Calculated properties

compound; symmetry; method; result
Tl2PdRhLi4; P-4m2; DFT (r2SCAN); "mean atoms-in-molecules (AIM) basin volume for Li 3.7 Å³; mean atoms-in-molecules (AIM) basin volume for Rh 27.9 Å³; mean atoms-in-molecules (AIM) basin volume for Pd 28.0 Å³; mean atoms-in-molecules (AIM) basin volume for Tl 29.7 Å³"
Zn4AuHf5; P4/mmm; DFT (r2SCAN); "shortest Hf–Zn bond length 2.84 Å; shortest Hf–Au bond length 2.93 Å"
CuLa2S4; P21/c; DFT (r2SCAN); B0 65 GPa
VCuK2S4; Fddd; r2SCAN+rVV10; "elastic constant C44 7.3 GPa; elastic constant C55 8.4 GPa; elastic constant C66 18.0 GPa"
C7H16N6O3; P-1; r2SCAN+rVV10; CBM effective mass 1.80 m_e
Fe2TlRbCl8; C2/m; r2SCAN+U+rVV10; enthalpy of formation -1.28 eV/atom
Hf2Ta3Ir; P63/mmc; DFT (r2SCAN); "reflectivity at 450 nm 53 %; reflectivity at 550 nm 61 %; reflectivity at 633 nm 61 %; reflectivity at 650 nm 62 %"
MoAlZnO4; Cmcm; r2SCAN+U; "energy above the ground-state hull 88 meV per atom; ρ 5.31 g/cm³"
Pt3Yb5; P63/mcm; DFT (r2SCAN); "rigidity modulus 31.8 GPa; E 82.6 GPa; Poisson ratio 0.30; ρ 12.8 g/cm³; incompressibility K 66.4 GPa; universal elastic anisotropy index 0.19"
CrRh2Ir; Amm2; DFT (r2SCAN); net magnetization 0.00 μB/atom
C2H2Cu3I2N3; P2/c; r2SCAN+rVV10; "1s-projected electron count per H site in the occupied bands 0.6; VBM-referenced center of mass of the occupied H 1s partial DOS -7.75 eV; 5p-projected electron count per I site in the occupied bands 5.4; VBM-referenced center of mass of the occupied I 5p partial DOS -3.41 eV"
HgPbTl2O2; P21/m; hybrid DFT (HSE06); "calculated minimum direct energy gap 0.68 eV; calculated energy gap including spin-orbit interaction 0.46 eV; calculated direct band gap with SOC 0.60 eV"